According to r²SCAN+rVV10, the (110) surface of Cr3Mn2 in I4/mmm has an E_vac − EF of 4.8 eV.